We ran PET-MAD-S 1.6 (machine-learned potential) on SiSn (Pm-3m) and found that its energy relative to the P-3m1 structure is 479.4 meV/atom.